Simulation summary

formula  system  functional  remark  ΔE$_f$ per adsorbate at 4.0 nm^-2 vs. CH$_4$(g) and H$_2$(g), mean [eV]
adlayer of EtCp on Mo(110)  slab cell with a surface area of 1.75 nm²  rev-vdW-DF2  not checked against measurements  5.54